When a silver-for-cadmium substitution (AgCd) in zinc-blende cadmium(II) telluride (space group F-43m) (charge -1, atom: Te with 1 Ag at 2.79 Å and 3 Cd at 2.80 Å, 2.8 Å from the defect) is calculated with HSE06 ΔSCF on r2SCAN geometries (remark: such values missed their lab check, which had only other elements), the core-level Te 3d binding-energy shift (relative to the perfect crystal) is -0.51 eV.
We ran r2SCAN ΔSCF on Te on Si's site next to Te on Si's site in diamond cubic Si (space group Fd-3m) (charge +2, atom: Te with 3 Si at 2.58 Å, part of the defect) (remark: such values missed their lab check, which had only other elements; one k-point can split like atoms by about 0.3 eV) and found that its core-level Te 3d binding-energy shift (relative to Te on Si's site at charge +2) is -0.79 eV, its initial-state part of the Te 3d shift (relative to Te on Si's site at charge +2) is -0.90 eV and its final-state (screening) part of the Te 3d shift (relative to Te on Si's site at charge +2) is 0.11 eV.
We ran PBEsol ΔSCF on r2SCAN geometries on Te on As's site next to interstitial H in zinc-blende AlAs (space group F-43m) (charge 0, atom: Te with 4 Al at 2.66 to 3.13 Å, part of the defect) (remark: such values missed their lab check, which had only other elements; one k-point can split like atoms by about 0.3 eV) and found that its core-level Te 3d binding-energy shift (relative to Te on As's site at charge +1) is -0.66 eV.